Calculated properties

| Crystal | Symmetry | Case | Method | Remark | Result |
|---|---|---|---|---|---|
| Sn_n cluster (n = 5) adsorbed on a 1T-phase PtSe<sub>2</sub> monolayer | - | lowest form found, unreacted with the surface | DFT (PBEsol) | the same calculation in r2SCAN+rVV10 missed its lab check; the program warned about an electronic state | E<sub>b</sub>/n relative to isolated gas-phase atoms (positive = bound) 2.95 eV |
| trimolybdenum silicide | Pm-3n, no. 223 | P trapped at a vacancy of Mo, P next to 6 Mo and 3 Si | r2SCAN meta-GGA | - | shortest P-Mo interatomic distance 2.34 Å; shortest P-Si interatomic distance 2.39 Å; P offset from the closest perfect-lattice Mo position (a vacancy) 0.57 Å |
| h-BN | P63/mmc | Si on B's site next to a vacancy of B, at the measured lattice, charge -1, spin 1/2, about C1 symmetry, nucleus: N with 2 B at 1.42 to 1.58 Å and 1 Si at 1.64 Å, part of the defect, 2.81 Å from the atom with the most spin | r²SCAN on HSE06 geometries | in a test radical the isotropic part was over 25% off the all-electron value | isotropic part of the nitrogen-14 hyperfine tensor -0.39 MHz; nitrogen-14 anisotropic hyperfine parameter (A∥ − a)/2 0.49 MHz |
| Mo((CH3)3CN)2(N(CH3)2)2 adsorbed on Mo(321) precovered with 9.0 NH per nm² | - | 1.67 nm² cell | RPBE//rev-vdW-DF2 | the same calculation in rev-vdW-DF2 missed its lab check on clean surfaces; the layer rearranges into a higher form than its reference, and a lower one may exist; it may split as it lands; the search may have missed a lower arrangement of the layer | adsorption energy (negative values indicate binding) 0.85 eV |
| alpha-alumina | - | C on the Al site next to C on the Al site, charge -2, Ci symmetry, atom: one of the defect's two C, with 1 C and 2 O as neighbours | r2SCAN meta-GGA | - | maximum eigenvalue of the atom's 3×3 on-site Hessian block (all other atoms frozen) 99.7 eV/Å²; on-site force constant along the intermediate principal axis (all other atoms fixed) 56.8 eV/Å²; minimum principal value of the onsite force-constant tensor Φ<sub>ii</sub> (all other atoms clamped) 12.0 eV/Å² |
| reaction HI* → H* + I* on Ir(111) precovered with 1.9 (MeCp) per nm² | - | 1.61 nm² cell | harmonic transition-state theory on optB88-vdW//rev-vdW-DF2 | the same calculation in rev-vdW-DF2 missed its lab check on clean surfaces' barriers; the saddle is mainly another motion than the bond's breaking | log10 of the forward rate coefficient in s⁻¹ at 200 °C 10.5; log10 of the forward rate coefficient in s⁻¹ at 300 °C 10.9; log10 of the forward rate coefficient in s⁻¹ at 400 °C 11.2; log10 of the reverse rate constant in s⁻¹ at 300 °C, per site at unit coverages -2.9 |
| zinc-blende Si<sub>0.5</sub>Ge<sub>0.5</sub> | F-43m, no. 216 | P on the Ge site, an ordered alloy, charge +1, Td symmetry | PBEsol at r²SCAN's lattice | - | mean bond length d_P–Si from the defect P to its 4 nearest Si atoms (64-atom host supercell, 1×1×1 k-mesh) 2.361 Å |
| interstitial O in amorphous In-Zn oxide (In:Zn = 2:1) | - | at a site where it rests at charge 0 as a peroxide ion, with O bonded to In at 2.21 Å, In at 2.37 Å, and O bonded to In at 2.18 Å, In at 2.18 Å | r2SCAN meta-GGA | a learned potential made the glass; not checked against measurements, and a related check on crystals missed; the RPA puts such levels lower in energy; one site in one model; includes a lasting rearrangement of the glass | (-2/0) charge transition level below the CBM 0.42 eV |
| the reaction C2H2* + O* → CHC* + OH* on Rh(100) | - | - | harmonic transition-state theory on RPBE//rev-vdW-DF2 | - | 200 °C forward rate constant per site at unit coverages, log10(k/s⁻¹) 0.2; 300 °C forward rate constant per site at unit coverages, log10(k/s⁻¹) 2.4; 400 °C forward rate constant per site at unit coverages, log10(k/s⁻¹) 3.9; log10 of the reverse rate constant in s⁻¹ at 300 °C, per site at unit coverages 2.1 |
| amorphous In-Ga-Zn oxide (In:Ga:Zn = 1:2:1) | - | O atom (bonded to 1 In, 1 Ga and 1 Zn; 2.73 Å from the defect) at an O vacancy holding one H (charge -1; as H on metal; the missing O was bonded to 1 In, 1 Ga and 1 Zn; nearest metals Ga at 1.8 Å, Zn at 2.1 Å, In at 2.6 Å, Zn at 3.0 Å and Ga at 3.2 Å) | LAK on r²SCAN geometries | such values missed their lab check; a learned potential made the glass; it may ionize in a larger cell; metals trap two of the electrons, and in HSE06 such forms are almost never as stable as charge +1 | nuclear quadrupole coupling constant C_Q of ¹⁷O 4.47 MHz |
| nickel disilicide | Fm-3m, no. 225 | Pt on the Ni site | PBEsol on r²SCAN geometries | not checked against measurements | dissolution energy of Pt with elemental bulk Pt and Ni as reference states 0.12 eV |
| a-In–Ga–Zn–O with cation ratio In:Ga:Zn = 10:1:1 | - | O atom (bonded to 2 In and 1 Ga at 2.02 to 2.18 Å), defect-free, quenched sample 6 | r²SCAN with semicore states | such values missed their lab check; a learned potential made the glass | nuclear quadrupole coupling constant C_Q of ¹⁷O 4.69 MHz |
| ordered Hf<sub>0.5</sub>Zr<sub>0.5</sub>O<sub>2</sub> | Pc, no. 7 | F on the O site next to H in an interstitial position, on the O site with 1 Hf + 2 Zr neighbours at a mean 2.11 Å, net spin 1 μB at charge +1 and 0 μB at charge 0, in a metastable form at charge +1 | HSE06 hybrid DFT | one charge is never the lowest (negative U); such energies were too low in their lab check | vertical PL energy, conduction band electron captured by the defect at q = +1 1.78 eV; E<sub>abs</sub> for electron photoemission to the conduction band from q = 0 (vertical) 5.24 eV |
| 3C-silicon carbide | - | Ag on the Si site, 3C polytype, charge -1, spin 1, about C3v symmetry, nucleus: Si with 4 C at 1.84 to 1.90 Å, 1.84 Å from the atom with the most spin, mean of 6 alike | PBEsol on HSE06 geometries | - | Voronoi atomic spin population ρ 0.018 electrons |
| zinc-blende ZnS | - | missing Zn atom, net spin 0 μB at charge 0 and 1 μB at charge -1 | HSE06 hybrid DFT | one charge is never the lowest (negative U); one vibration describes it poorly; from an extrapolated curve; such barriers missed their lab check, and real ones can be far lower | Marcus barrier for electron capture in charge state 0 0.02 eV |
| (101)-oriented α-cristobalite SiO<sub>2</sub> with a single-silanol surface concentration of 4.9 × 10¹⁴ cm⁻² | - | C atom (in C6H17N3Zr; bonded to 2 H, N and Zr) of the adsorbed product of the step O-Zr(NMe2)3* + O → O-Zr(NMe2)2(NMeCH2)* + OH (earlier: Zr(NMe2)4 binds at O-H and loses NMe2 as HNMe2), coverage 0.61 per nm² | r²SCAN+rVV10 | the product may have lower forms | smallest bonded C–H distance 1.08 Å; longest C-H bond distance 1.09 Å; carbon–nitrogen bond length 1.37 Å; carbon–zirconium bond length 2.55 Å; height relative to the topmost heavy atom of the surface before adsorption 3.0 Å |
| a bilayer of PtSSe (S-Pt-Se from the bottom) on PtS2 midway between AbC AcB and AbC BaC stacking | - | sites lettered from the bottom, anions in capitals, strained to a common lattice | optB86b-vdW | not checked against measurements; sensitive to the choice of valence shells | E<sub>tot</sub> − E<sub>tot</sub>(AbC AcB stacking) 27.85 meV per unit cell; interlayer distance between facing atomic planes 2.898 Å |
| amorphous In-Ga oxide (In:Ga = 1:5) | - | Ga atom (bonded to 6 O; 3.49 Å from the defect) at an O vacancy holding one H (charge -1; as H on metal; the missing O was bonded to 1 In and 2 Ga; nearest metals In at 1.8 Å, Ga at 2.0 Å, Ga at 2.2 Å, Ga at 3.3 Å and Ga at 3.5 Å) | r2SCAN meta-GGA | such values missed their lab check; a learned potential made the glass; metals trap two of the electrons, and in HSE06 such forms are almost never as stable as charge +1 | ⁷¹Ga quadrupole coupling constant (C_Q) -28.8 MHz; η (EFG) 0.27 |
| the aqueous cleavage of the Si-N bond of SiF3-NHSiF3 (a cluster model of silicon nitride) by F⁻ | - | 3 further explicit waters, etchant at 1 mol/L, associative path | LC-ωPBE-D3(BJ)/SMD//B3LYP-D4 | this method missed its lab check | relative Gibbs energy of TS1 (Si-F formation, 25 °C, separated reactants taken as zero) 20.1 kJ/mol; relative Gibbs energy of intermediate 1 (adduct, 25 °C, separated reactants = 0) -48.1 kJ/mol; Gibbs free energy of TS2 (Si–O bond formation) relative to the separated reactants at 25 °C -23.3 kJ/mol; second-intermediate free energy referenced to the free reactants (adduct, 25 °C) -33.5 kJ/mol; Gibbs free energy of TS3 (3 H transfers) relative to the separated reactants at 25 °C 4.5 kJ/mol; free energy of adduct intermediate IM3 with respect to the isolated reactants at 25 °C -43.4 kJ/mol |
| W2C | P-31m | interstitial N, most stable site, N takes a site of C and pushes that atom out, N next to 6 W, host C displaced off the lattice sites, N taken from NH3 with release of H2 | r2SCAN meta-GGA | not checked against measurements; the lowest interstitial has a host atom off its site, which may take a high barrier to reach; in the undisturbed crystal it would dissolve less, bind to vacancies more strongly and perhaps move faster | energy of solution ΔE<sub>sol</sub> (ZPE not included) 1.94 eV; heat of solution with zero-point correction 1.52 eV |
| HfO<sub>2</sub> film on the GaN(0001) substrate | - | N atom (bonded to 4 Ga at 1.88 to 2.04 Å; 1.9 Å from the defect's centre; 1.5 Å into the GaN from the interface at the Ga face (0001) of GaN) at a Ga dangling bond (backed by three N) (charge +1; 1.2 Å into the GaN from the interface at the Ga face (0001) of GaN) in a stack | HSE06 ΔSCF | atoms' shifts narrowly missed their lab check; one small model of the interface | ΔE<sub>B</sub>(N 1s) with respect to the mean E<sub>B</sub> inside the GaN without the defect 0.82 eV |
| tetragonal rutile tin dioxide | - | Zn on the Sn site, charge -1, spin 1/2, about Cs symmetry, nucleus: Sn with 6 O at 2.06 to 2.07 Å, 4.8 Å from the atom with the most spin, mean of 2 alike | PBEsol on HSE06 geometries | - | Voronoi atomic spin population ρ 0.000 electrons |
| HO<sub>2</sub>⁻-induced Mo–O scission in MoO<sub>2</sub>(OH)-OMoO<sub>2</sub>OH (a cluster mimicking MoO<sub>3</sub>) in aqueous medium via a pathway that preserves the reagent's O–O bond | - | 3 further explicit waters, etchant at 1 mol/L, a path on which the metal first binds the new group | PBE0-D3(BJ)/SMD//B3LYP-D4 | this method missed its lab check; the metal has fewer neighbors than in many solids, so may react far more easily than its film; the metal may hold too few waters; ωB97M-V's barriers on metals are below measured ones; forms with a further bridge, which can be much lower, were left out | overall free-energy barrier ΔG‡ (25 °C, largest climb from the reactants or any earlier minimum) 70.7 kJ/mol; log10(k<sub>Eyring</sub>/s⁻¹) per bond at 25 °C with 1 mol/L etchant 0.4 |
| wet-etch scission of the Si-O bond in the silicon oxynitride cluster Si(NH<sub>2</sub>)<sub>2</sub>(OH)-OSiH<sub>3</sub> by 2 × HF | - | 3 further explicit waters, etchant at 1 mol/L, its parts already together, associative path | LC-ωPBE-D3(BJ)/SMD//B3LYP-D4 | this method missed its lab check | relative Gibbs energy of the pre-reactive complex (25 °C, separated reactants as zero) -12.5 kJ/mol; Gibbs free energy of the first transition state (Si-F bond formation and H transfer) relative to the separated reactants at 25 °C 13.8 kJ/mol; relative Gibbs energy of intermediate 1 (adduct, 25 °C, separated reactants = 0) -43.5 kJ/mol; free energy of the second transition state (2 hydrogen transfers) with respect to the isolated reactants at 25 °C -35.6 kJ/mol; second-intermediate free energy referenced to the free reactants (adduct, 25 °C) -75.0 kJ/mol; Gibbs free energy of TS3 (Si–O bond formation with H transfer) relative to the separated reactants at 25 °C -29.4 kJ/mol |
| amorphous Ga-Zn oxide (Ga:Zn = 5:1) | - | O atom (bonded to 2 Ga and 1 Zn; 3.58 Å from the defect) at interstitial H (charge -1; as H on metal; nearest metals Zn at 1.6 Å, Ga at 1.8 Å, Ga at 2.7 Å, Ga at 2.8 Å and Ga at 2.8 Å) | r2SCAN meta-GGA | such values missed their lab check; a learned potential made the glass; usually not the lowest form at this charge | nuclear quadrupole coupling constant C_Q of ¹⁷O 5.74 MHz; η (EFG) 0.65 |
| hexagonal gallium nitride | - | Li on the Ga site next to Zn on the Ga site, net spin 1 μB at charge 0 and 2 μB at charge -1, in a metastable form at charge -1 | HSE06 hybrid DFT | - | (-1/0) charge transition level above the VBM 2.83 eV; (-1/0) charge transition level below the CBM 0.39 eV |
| Ag | Fm-3m | Ru migration by the vacancy mechanism, on Ag's site, paired with a vacancy of Ag | r2SCAN meta-GGA | not checked against measurements | migration energy for three-dimensional diffusion 1.08 eV; highest transition-state energy among the impurity hops, referenced to the ground-state impurity–vacancy complex 1.08 eV; binding energy of the solute–vacancy pair (positive values mean binding) 0.01 eV |
| ZrSiO4 | I41/amd | Al on Si's site next to interstitial H, charge +1, spin 1/2, about C1 symmetry, nucleus: Al with 4 O at 1.68 to 1.81 Å, part of the defect, 1.81 Å from the atom with the most spin | DD-PBE0 on HSE06 geometries | - | ²⁷Al quadrupolar coupling constant -19.0 MHz; Voronoi atomic spin population ρ -0.003 electrons |
| bare (10-10) surface of wurtzite ZnO | - | etch step (*Br)2(*O)2(*OH)Zn → the surface without it + ZnBr2(g) (ZnBr2 leaving; once the site has reacted with 2 HBr), 1.34 nm² cell | ωB97M-V//r²SCAN+rVV10 | not checked against measurements; it's only for a move to another site; the saddle may be that of another motion | E<sub>a</sub> 1.62 eV; reverse activation energy from the adsorbed products 1.46 eV; overall activation energy with desorption included, taken as the largest climb from any state to a later one 3.13 eV |
| monoclinic zirconia | - | Cl on the O site next to F in an interstitial position, charge +1, spin 1/2, on the O site with 3 Zr at a mean 2.09 Å, about C1 symmetry, nucleus: Zr with 7 O at 2.06 to 2.26 Å, 2.26 Å from the atom with the most spin | DD-PBE0 on HSE06 geometries | this charge is never the stable one; the isotropic part lacks core polarization | b(⁹¹Zr) (axial hf coupling, A∥ = a + 2b) 0.40 MHz |
| Ru(PF<sub>3</sub>)<sub>3</sub> on the Al/Ru-terminated (110) surface of RuAl | - | - | optB88-vdW//rev-vdW-DF2 | the same calculation in rev-vdW-DF2 missed its lab check | formation energy ΔE<sub>f</sub> with respect to solid ruthenium and gaseous HF, PH<sub>3</sub> and H<sub>2</sub> -7.92 eV |
| diffusion of the pair of substitutional Cl and a vacancy on Al sites along the coincidence interface of Al3Sc(111) with N-terminated WC-type TaN(0001) | - | matched at 1:4 surface cells, rotated by 0°, TaN strained by -1.6% and -1.6% | RPBE | the same calculation in r2SCAN missed its lab check; an idealized interface | point-defect segregation energy from bulk Al<sub>3</sub>Sc (negative if exothermic) -1.07 eV |